Simulation summary

Task: estimate the DFT (r2SCAN) result for the Ni(K) alloy at 750 K.
Answer: free energy of segregation to grain boundaries -1.943 eV, segregation energy at the deepest site -2.015 eV and volume added per dissolved atom 13.134 Å³

Task: estimate the DFT (r2SCAN) result for the Cu(Ir) alloy at 750 K.
Answer: free energy of segregation to grain boundaries -0.123 eV, segregation energy at the deepest site -0.261 eV and volume added per dissolved atom 3.794 Å³

Task: estimate the DFT (r2SCAN) result for the Ru(Al) alloy at 600 K.
Answer: free energy of segregation to grain boundaries -0.430 eV, segregation energy at the deepest site -0.563 eV and volume added per dissolved atom 0.662 Å³

Q: What does DFT (r2SCAN) give for the W(Se) alloy at 800 K?
A: The free energy of segregation to grain boundaries is -1.751 eV, the segregation energy at the deepest site is -2.817 eV and the volume added per dissolved atom is 0.058 Å³.

Q: What does DFT (r2SCAN) give for Zn in Ru at 750 K?
A: The free energy of segregation to grain boundaries is -0.527 eV, the segregation energy at the deepest site is -0.694 eV and the volume added per dissolved atom is 0.330 Å³.

Task: estimate the DFT (r2SCAN) result for the Mo(Ti) alloy at 550 K.
Answer: free energy of segregation to grain boundaries 0.032 eV, segregation energy at the deepest site 0.005 eV and volume added per dissolved atom -0.261 Å³

Q: What does DFT (r2SCAN) give for the Ir(V) alloy at 850 K?
A: The free energy of segregation to grain boundaries is -0.155 eV, the segregation energy at the deepest site is -0.248 eV and the volume added per dissolved atom is -1.457 Å³.

Task: estimate the DFT (r2SCAN) result for Cu in hcp Co at 600 K.
Answer: free energy of segregation to grain boundaries -0.016 eV, segregation energy at the deepest site -0.033 eV and volume added per dissolved atom 1.221 Å³

Task: estimate the DFT (r2SCAN) result for the Pd(Cd) alloy at 650 K.
Answer: free energy of segregation to grain boundaries -0.120 eV, segregation energy at the deepest site -0.278 eV and volume added per dissolved atom 3.515 Å³

Task: estimate the DFT (r2SCAN) result for the Al(Sb) alloy at 400 K.
Answer: free energy of segregation to grain boundaries -0.717 eV, segregation energy at the deepest site -1.021 eV and volume added per dissolved atom 12.263 Å³

Task: estimate the DFT (r2SCAN) result for Ti in Cu at 900 K.
Answer: free energy of segregation to grain boundaries -0.402 eV, segregation energy at the deepest site -0.527 eV and volume added per dissolved atom 5.157 Å³

Q: What does DFT (r2SCAN) give for the W(Sr) alloy at 850 K?
A: The free energy of segregation to grain boundaries is -2.775 eV, the segregation energy at the deepest site is -3.388 eV and the volume added per dissolved atom is 8.009 Å³.

Q: What does DFT (r2SCAN) give for Re in Au at 400 K?
A: The free energy of segregation to grain boundaries is -0.074 eV, the segregation energy at the deepest site is -0.073 eV and the volume added per dissolved atom is -1.558 Å³.

Task: estimate the DFT (r2SCAN) result for Pd in Ir at 500 K.
Answer: free energy of segregation to grain boundaries -0.341 eV, segregation energy at the deepest site -0.582 eV and volume added per dissolved atom 0.523 Å³

Task: estimate the DFT (r2SCAN) result for H in Ti at 750 K.
Answer: free energy of segregation to grain boundaries -0.044 eV, segregation energy at the deepest site -0.182 eV and volume added per dissolved atom 1.585 Å³

Task: estimate the DFT (r2SCAN) result for the Ti(Au) alloy at 850 K.
Answer: free energy of segregation to grain boundaries -0.344 eV, segregation energy at the deepest site -0.356 eV and volume added per dissolved atom -1.833 Å³